We ran r2SCAN with HSE06 band edges on Ca-site La (La_{Ca}) in Sr₆CaZr(BO₃)₆ [R-3, No. 148] (in the growth that favours it most) (remark: further charges may be stable) and found that its defect formation energy of the +1 charge state for E_F at the valence band edge is -3.46 eV and its defect formation energy of the 0 charge state for E_F at the valence band edge is 1.02 eV.
We ran r2SCAN meta-GGA on a neutral Bi vacancy in half-Heusler ScPdBi [F-43m] (Bi-rich) (remark: ends as Pd on Bi's site beside a vacancy of Pd) and found that its defect formation energy (no ionic relaxation) is 4.19 eV and its ΔM_tot is 1.1 Bohr magnetons.
We ran HSE06 hybrid DFT on a Hg monovacancy (V_{Hg}) in mercury zinc selenide (HgZn₃Se₄) [Pmn2₁, No. 31] and found that its trap level E_t − E_v (+2/0) is 0.29 eV, its trap depth E_c − E_t (+2/0) is 1.40 eV, its trap level E_t − E_v (0/−2) is 0.53 eV and its trap depth E_c − E_t (0/−2) is 1.16 eV.
We ran r2SCAN meta-GGA on calcium aluminum nitride (Ca₃Al₂N₄) [C2/c, No. 15] and found that its energy above the hull (EAH) is 0.0 meV/atom, its cohesive energy is 4.96 eV/atom and its D_calc is 3.21 g cm⁻³. Measurements on Ca3Al2N4 (monoclinic, first polymorph) find a density of 3.097 g/cm³ (single crystal, calculated from X-ray cell).